| Compound | Symmetry | System | Functional | Result |
|---|---|---|---|---|
| 2H-aluminum phosphide | - | ε_biax = -3.6% in the (112̄0) plane, all other strains zero | r2SCAN | reciprocal of the direction-averaged inverse hole effective mass 0.524 m₀; E(ε) − E(0) 39.02 meV/atom; average in-plane stress (tensile positive) -8.985 GPa |
| tetragonal ordered Al₀.₄Ga₀.₆P | I4̄m2, no. 119 | - | PET-OMat-S (machine-learned potential) | atomic volume 20.9 Å³ per atom |